Computed values

With r²SCAN+D3(BJ), we obtain for C substituting for As (site 1 of 4) in Ga2AlBAs4 (Cm) (1 in 36) (remark: doubtful) a substitution energy of 1.62 eV.

Calculations on Hf substituting for Y in Y2CoIn8 (Cmmm) (1 in 6) with HISS yield a density of states within about 0.4 eV of the Fermi level of 0.307 states/eV per atom.

With r2SCAN, we obtain for a neutral Rh vacancy (9-fold site) in Y3Rh4In7 (P-1) (28-atom cell) a mean outward shift of the defect site's first shell of neighbours of 0.009 Å and a largest shift of a host atom of 0.359 Å.

With HISS+SOC, we obtain for a (110)-oriented surface of LiBaGaP2 (lithium barium gallium phosphide) (C2/m) (film thickness 7.6 Å) an ionization potential of 4.56 eV.

With r²SCAN+SOC, we obtain for neutral antisite Ga on the P sublattice (GaP) (next to 2 B) in BGaInP3 (Imm2) (30-atom supercell, elemental reference states) (remark: doubtful: it includes the strain energy of another functional's geometry) a formation energy of 0.74 eV.

With PBEsol, we obtain for the intermetallic LaScPd2Ga2 (10-10) surface (P-3m1) (film thickness 3.8 Å) a work function of 4.24 eV.

With PBEsol, we obtain for Br on the Se site (BrSe) in Ag2Ba2F2SeTe (P4mm) (1 in every 4 substituted) a substitution energy of 0.54 eV.

With MACE-MPA-0 (machine-learned potential), we obtain for Cl4Gd2S (C2/c) a volume of 24.4 Å³/atom.

With PET-OMAD-S (machine-learned potential), we obtain for CaAuAgIn (F-43m) a shear modulus (Hill average) of 21.05 GPa, a Young's modulus (Hill average) of 57.31 GPa, an elastic constant C11 of 84.20 GPa, an elastic constant C12 of 61.38 GPa, an elastic constant C44 of 31.68 GPa and a Poisson's ratio (Hill average) of 0.362.

With WC, we obtain for a neutral Ta monovacancy (v_{Ta}) in TaNb3VN5 (tantalum niobium vanadium nitride) (Amm2) (50-atom supercell, elemental reference states) (remark: doubtful: it includes the strain energy of another functional's geometry) a formation energy of 3.75 eV.

Calculations on the GeSY (101) surface (P4/nmm) (film thickness 13.7 Å) with HSE06 yield a calculated band gap of 0.00 eV.

With PBEsol, we obtain for the (100) surface of SrCaTe4 (P4/nbm) (3.4 Å film) an electron affinity of 3.85 eV.

Calculations on a (001)-oriented surface of Sc2Zr2N3 (scandium zirconium nitride) (C2/m) (film thickness 16.3 Å) with HISS+SOC yield a calculated band gap of 0.00 eV.

With PBEsol, we obtain for intermetallic CaAu2In (P6_3/mmc) a formation energy of -0.62 eV/atom.

Calculations on intermetallic CoCu3Ni (Cm) with r²SCAN+rVV10 yield a volume of 11.1 Å³/atom.

With r2SCAN, we obtain for the intermetallic Sr6Rh2Ag (11-20) surface (P-31m) (film thickness 7.4 Å) (remark: doubtful) a density of states within about 0.2 eV of the Fermi level of 0.602 states/eV per atom.

With r2SCAN, we obtain for a (010)-oriented surface of LaCuO3 (lanthanum copper oxide) (Ama2) (film thickness 12.7 Å) a surface energy of 1.05 J/m2.

With r2SCAN, we obtain for a (100)-oriented surface of LuVO3 (lutetium vanadium oxide) (Pnma) (film thickness 5.5 Å) an ionization potential of 3.79 eV.

Calculations on a neutral Ag vacancy (5-fold site) in Ag3MnP2O8 (P-1) (42-atom cell) with r2SCAN yield a calculated widest gap near the Fermi level of 0.848 eV and a calculated gap between filled and empty levels of 0.848 eV.

With HSE06, we obtain for a neutral Ti monovacancy (VTi) in titanium orthosilicate (TiSiO4) (P6_3mc) (36-atom supercell) (remark: doubtful) a calculated widest gap near the Fermi level of 2.460 eV, a calculated gap between filled and empty levels of 2.460 eV, a net spin moment of the cell of 2 μB and a largest spin moment on one atom of 0.729 μB.

With r²SCAN+rVV10, we obtain for Ni on the Ag site (NiAg) (site 7 of 8) in intermetallic AuAg8In3 (P3m1) (1 in every 32 substituted) (remark: doubtful: it includes the strain energy of another functional's geometry) a substitution energy of 0.81 eV.

With r2SCAN, we obtain for intermetallic Fe5Pt (R-3m) (remark: not the ground state) a volume of 15.3 Å³/atom.

With HSE06, we obtain for the (100) surface of Ba4LaO5 (I4) (4.3 Å film) a work function of 1.92 eV.

Calculations on a (010)-oriented surface of Cs2AgCl7 (cesium silver chloride) (I4/mmm) (film thickness 15.1 Å) with PBEsol yield an electron affinity of 5.95 eV.

With WC, we obtain for CsRbMg2Bi2 (P4mm) a calculated widest gap near the Fermi level of 0.359 eV and a calculated gap between filled and empty levels of 0.359 eV.

Calculations on neutral antisite Mg on the Zn sublattice (MgZn) (next to 1 S and 3 Te) in MgS2TeZn2 (P3m1) (54-atom supercell, elemental reference states) with r²SCAN+D3(BJ)-ATM yield a formation energy of -0.75 eV.

Calculations on a neutral Pt monovacancy (VPt) in Zr2FePtSb2 (zirconium iron platinum antimonide) (I-42d) (24-atom supercell, elemental reference states) with PBEsol yield a formation energy of 2.44 eV.

With PBEsol, we obtain for the monoclinic HO2Tb (010) surface (film thickness 3.6 Å) an electron affinity of 2.34 eV.

Calculations on Ag substituting for Ru (site 2 of 3) in Ru5Rh2Al7 (P2/m) (1 in 10) with r2SCAN yield a density of states within about 0.4 eV of the Fermi level of 0.460 states/eV per atom.

Calculations on the ordered In0.5Ga0.25Al0.25Te (100) surface (C2) (film thickness 10.5 Å) with r²SCAN+rVV10+SOC (remark: doubtful: it includes the strain energy of another functional's geometry) yield a surface energy of 0.41 J/m2.

With PBEsol, we obtain for the Br5PRb2 (100) surface (I4mm) (film thickness 7.7 Å) an electron affinity of 3.19 eV.

With optB88-vdW, we obtain for a (010)-oriented surface of Ba2Se3 (barium selenide) (P-1) (film thickness 14.7 Å) a calculated smallest direct gap of 1.703 eV.